Simulation summary

With DFT-r2SCAN, we obtain for Lu$_3$Ba$_3$H$_2$O$_6$F in C2 a formation energy from the elements of -3.04 eV per atom.

Calculations on ordered ZnIn$_2$Se$_{3.5}$S$_{0.5}$ in R3m with DFT-r2SCAN yield a formation energy from the elements of -0.72 eV per atom.

With r²SCAN+rVV10, we obtain for the radium bismuth oxide Ra$_2$Bi$_2$O$_7$ in Imma a formation energy from the elements of -1.82 eV per atom.

With r²SCAN+rVV10, we obtain for Be$_3$SiO in C2/c a formation energy from the elements of -0.83 eV per atom.